1. tetragonal Ta2RuNiSn2 in I-42d, (1 1 0) slab, film thickness 4.3 Å: TASK ionization potential 4.05 eV
2. BaCuBi in I41md, (110) surface, 6.6 Å film: DFT-HSE06 ionization potential 3.69 eV
3. WMoSe2Te2, neutral W-on-Mo antisite defect in a sheet, 36 atoms/cell: DFT-PBEsol ionization potential 4.94 eV
4. KHBr2 in P63/mmc, (11-20) surface, 12.8 Å film: vdW-DF-cx ionization potential 6.17 eV
5. tetragonal Ca3Ga2O6 in I4/mmm, (1 0 1) slab, film thickness 11.1 Å: r2SCAN+D3(BJ)-ATM ionization potential 5.40 eV
6. W2S3Te in C2/m, sheet, 1 layer: HISS (remark: doubtful) ionization potential 6.41 eV
7. SnSSe in P2/m, sheet, 2 layers: r2SCAN+D3(BJ) ionization potential 6.44 eV
8. orthorhombic Li9BiSb2 in Immm, (0 0 1) slab, film thickness 6.9 Å: DFT-HSE06 ionization potential 4.28 eV
9. AgBSe2, substitutional Al on the B site in a sheet, 1 of 8 replaced: DFT-r2SCAN (remark: doubtful) ionization potential 5.75 eV
10. trigonal Hf3S2SeTe3 in P31m, nanosheet, 2 ML: sX-LDA (remark: doubtful: this k-mesh is coarse for a metal) ionization potential 5.12 eV
11. trigonal CsRhSe2 in P-3m1, (11-20) slab, film thickness 7.7 Å: vdW-DF2 ionization potential 3.54 eV
12. Ag2InBS4 in I-4, (100) surface, 13.9 Å film: DFT-HSE06 ionization potential 5.79 eV
13. orthorhombic MgHf2O5 in Cmcm, (0 0 1) slab, film thickness 15.5 Å: optB88-vdW ionization potential 5.51 eV
14. monoclinic PbSnSSe in Cm, (0 1 0) slab, film thickness 18.8 Å: DFT-HSE06 ionization potential 4.66 eV
15. CdHg4SSe4 in I-4m2, (100) surface, 6.4 Å film: vdW-DF2 ionization potential 5.64 eV
16. trigonal PdTl2F6 in P-3m1, (10-11) slab, film thickness 10.4 Å: DFT-r2SCAN ionization potential 7.82 eV
17. tetragonal ordered Mg0.5Zn0.5S in I-42d, (1 1 0) slab, film thickness 3.9 Å: HISS ionization potential 7.43 eV
18. tetragonal ZrPbO4 in I4_1md, (1 1 0) slab, film thickness 4.9 Å: DFT-r2SCAN ionization potential 7.93 eV
19. orthorhombic ZrSSe in Pmn2_1, nanosheet, 1-layer slab: HSE06+D3 ionization potential 6.52 eV
20. rhombohedral CdAt2 in R-3m, nanosheet, 1-layer slab: MGGAC ionization potential 6.41 eV
21. monoclinic La2ZnPtO6 in P2_1/c, (0 1 0) slab, film thickness 8.6 Å: DFT-HSE06 ionization potential 6.16 eV
22. tetragonal GeTe2 in I-42d, (1 1 0) slab, film thickness 20.5 Å: DFT-PBEsol ionization potential 4.82 eV
23. AgBiSF2 in Cmcm, (100) surface, 5.7 Å film: DFT-PBEsol ionization potential 6.36 eV
24. orthorhombic Ca2BN2Cl in Pnma, (0 0 1) slab, film thickness 13.4 Å: DFT-PBEsol ionization potential 2.93 eV
25. monoclinic In2Sb4Se4Te5 in Cm, nanosheet, 2 ML: PBEsol+D3(BJ) ionization potential 4.97 eV
26. monoclinic K2S2O5 in P2_1/m, (0 1 0) slab, film thickness 9.2 Å: r2SCAN+rVV10 ionization potential 5.89 eV
27. In2ZrI6 in R-3, sheet, 4 layers: rVV10 ionization potential 5.71 eV
28. orthorhombic HfSiC2 in Pmc2_1, (0 1 0) slab, film thickness 12.4 Å: DFT-r2SCAN ionization potential 3.64 eV
29. orthorhombic Rb2NiS2 in Immm, (1 0 0) slab, film thickness 10.3 Å: HISS ionization potential 2.19 eV
30. monoclinic ordered InAs0.2Sb0.8 in Cm, (0 1 0) slab, film thickness 6.8 Å: DFT-PBEsol ionization potential 4.67 eV
31. pyrite-type MgO2, (1 1 0) slab, film thickness 6.8 Å: r2SCAN+D3(BJ)-ATM ionization potential 5.47 eV
32. orthorhombic In2SnO5 in Cmcm, (0 0 1) slab, film thickness 15.7 Å: HSE12 ionization potential 7.79 eV